{"formula": "triclinic Zr3S2Te2Se2", "sg": "P1", "case": "P1 chemical order, 53% hetero-pairs", "xc": "GAM", "remark": "doubtful: it includes the strain energy of another functional's geometry", "formation energy [eV/atom]": -0.80}
{"formula": "cubic RhAuCs2F6", "sg": "Fm-3m", "xc": "DFT-HSE06", "formation energy [eV/atom]": -2.02}
{"formula": "tetragonal Ag4Ni", "sg": "I4/mmm", "xc": "DFT-r2SCAN", "formation energy [eV/atom]": 0.13}
{"formula": "CoNi5", "sg": "C2/m", "xc": "optB88-vdW", "remark": "doubtful: it includes the strain energy of another functional's geometry", "formation energy [eV/atom]": 0.01}
{"formula": "B7P2AsSb4", "sg": "R3m", "xc": "DFT-PBEsol", "formation energy [eV/atom]": 0.21}
{"formula": "tetragonal Mn2Au5Sb", "sg": "I4/mmm", "xc": "DFT-r2SCAN", "formation energy [eV/atom]": -0.13}
{"formula": "Cs2BaCdAs2", "sg": "C2", "xc": "DFT-r2SCAN", "formation energy [eV/atom]": -0.74}
{"formula": "In2ScB2N5", "sg": "R3m", "xc": "PET-OMat-S (machine-learned potential)", "formation energy [eV/atom]": -0.17}
{"formula": "rhombohedral NbAg3S3Te", "sg": "R3m", "xc": "DFT-r2SCAN", "formation energy [eV/atom]": -0.52}
{"formula": "tetragonal MgCaRb2As2", "sg": "P-4m2", "xc": "vdW-DF3-opt2", "formation energy [eV/atom]": -0.80}
{"formula": "hexagonal AlScCd4O7", "sg": "P6_3/mmc", "xc": "rSCAN", "remark": "doubtful: it includes the strain energy of another functional's geometry", "formation energy [eV/atom]": -2.01}
{"formula": "MgZn5S6", "sg": "P3m1", "xc": "MACE-MPA-0 (machine-learned potential)", "formation energy [eV/atom]": -0.91}
{"formula": "monoclinic C10H10I4N2Pt", "sg": "C2/m", "xc": "HSE06+D3(BJ)", "formation energy [eV/atom]": -0.17}
{"formula": "orthorhombic ordered ZrI2.5Br0.5", "sg": "Amm2", "xc": "DFT (LDA)", "formation energy [eV/atom]": -1.43}
{"formula": "rhombohedral NiFe3", "sg": "R-3m", "xc": "r2SCAN+rVV10", "remark": "doubtful: it includes the strain energy of another functional's geometry", "formation energy [eV/atom]": -0.04}
{"formula": "trigonal V2SnHf2Se10", "sg": "P-3m1", "xc": "r2SCAN+rVV10", "formation energy [eV/atom]": -1.00}
{"formula": "trigonal TiW2Se4Te2", "sg": "P3m1", "xc": "DFT (LDA)", "remark": "doubtful: it includes the strain energy of another functional's geometry", "formation energy [eV/atom]": -0.54}
{"formula": "tetragonal CsSiN", "sg": "P4/nmm", "xc": "DFT (LDA)", "formation energy [eV/atom]": -0.02}
{"formula": "orthorhombic WRuO4", "sg": "Cmmm", "xc": "DFT-PBEsol", "formation energy [eV/atom]": -1.60}
{"formula": "tetragonal Co8WNbTa2", "sg": "P-4m2", "xc": "MS2", "remark": "doubtful: it includes the strain energy of another functional's geometry", "formation energy [eV/atom]": -0.11}
{"formula": "orthorhombic Zn3AuSr4", "sg": "Pmm2", "xc": "DFT (LDA)", "remark": "doubtful: it includes the strain energy of another functional's geometry", "formation energy [eV/atom]": -0.31}
{"formula": "trigonal ZnCd2Mg3O6", "sg": "P3m1", "xc": "DFT-PBEsol", "formation energy [eV/atom]": -1.90}
{"formula": "Li5Ge", "sg": "R32", "xc": "optB88-vdW", "formation energy [eV/atom]": -0.25}
{"formula": "LiZrIrSi", "sg": "F-43m", "xc": "TPSS", "formation energy [eV/atom]": -0.79}
{"formula": "monoclinic Pd10VTa", "sg": "C2/m", "xc": "PET-OMat-S (machine-learned potential)", "formation energy [eV/atom]": -0.33}
{"formula": "rhombohedral Ag4LaSr3", "sg": "R-3m", "xc": "DFT-PBEsol", "formation energy [eV/atom]": -0.22}
{"formula": "BAl3N3Sb", "sg": "P3m1", "xc": "rev-vdW-DF2", "formation energy [eV/atom]": -0.72}
{"formula": "hexagonal PbIn2C", "sg": "P6_3/mmc", "xc": "DFT-PBEsol", "formation energy [eV/atom]": 0.64}
{"formula": "La5ScSb6", "sg": "C2/m", "xc": "optB88-vdW", "remark": "doubtful: it includes the strain energy of another functional's geometry", "formation energy [eV/atom]": -1.21}
{"formula": "orthorhombic Al5Pd2Ba", "sg": "Immm", "xc": "DFT-PBEsol", "formation energy [eV/atom]": -0.62}
{"formula": "monoclinic Ta2Ru2C3", "sg": "C2/m", "xc": "DFT-r2SCAN", "formation energy [eV/atom]": -0.18}
{"formula": "trigonal Fe5Ge", "sg": "P-3m1", "xc": "BEEF-vdW", "formation energy [eV/atom]": -0.08}